At the r2SCAN+D4 level, ZnCd3In2P2N8 (P1) (remark: doubtful: it includes the strain energy of another functional's geometry) shows a ΔE_mix vs. Pmn21 Zn2InPN4 and Pmn21 Cd2InPN4 of 13.41 meV atom⁻¹.